According to r2SCAN+rVV10, a polar o-phase (Pca21) Hf0.5Zr0.5O2 (011) film with 8 layers of metal ions and vacuum on both sides (polar axis along c, alternating Hf and Zr planes, 3 NH3 adsorbed per 37 Å² surface cell on each side) (remark: not checked against measurements) has a layer-averaged cation Bader charge (cation layer 1, numbered from the positive face of the polarisation) of 2.61 e, a layer-averaged cation Bader charge (cation layer 2, numbered from the positive face of the polarisation) of 2.66 e, a layer-averaged cation Bader charge (cation layer 3, numbered from the positive face of the polarisation) of 2.66 e, a layer-averaged cation Bader charge (cation layer 4, numbered from the positive face of the polarisation) of 2.67 e, a layer-averaged cation Bader charge (cation layer 5, numbered from the positive face of the polarisation) of 2.67 e and a layer-averaged cation Bader charge (cation layer 6, numbered from the positive face of the polarisation) of 2.67 e. At the r2SCAN+rVV10 level, a free-standing (001) film of 8 cation layers cut from monoclinic (P21/c) HfO2 (bare) (remark: not checked against measurements) shows a mean Bader charge of the cations in cation layer 1, counted inward from the surface and averaged over the two faces of 2.59 e, a mean Bader charge of the cations in cation layer 2, counted inward from the surface and averaged over the two faces of 2.65 e, a mean Bader charge of the cations in cation layer 3, counted inward from the surface and averaged over the two faces of 2.65 e and a mean Bader charge of the cations in cation layer 4, counted inward from the surface and averaged over the two faces of 2.65 e. At the r2SCAN+rVV10 level, a free-standing (010) slab of monoclinic (P21/c) ZrO2 with 6 cation layers (uncovered surfaces) (remark: not checked against measurements) shows a mean Bader charge of the cations in cation layer 1, counted inward from the surface and averaged over the two faces of 2.62 e, a mean Bader charge of the cations in cation layer 2, counted inward from the surface and averaged over the two faces of 2.66 e and a mean Bader charge of the cations in cation layer 3, counted inward from the surface and averaged over the two faces of 2.67 e. At the r2SCAN+rVV10 level, a free-standing (010) film of 2 cation layers cut from brookite (Pbca) TiO2 (indexed on a 9.2 × 5.4 × 5.1 Å cell, bare) (remark: not checked against measurements; the film left that phase as it relaxed, and what it became depends on the search) shows a mean Bader charge of the cations in cation layer 1, counted inward from the surface and averaged over the two faces of 2.25 e.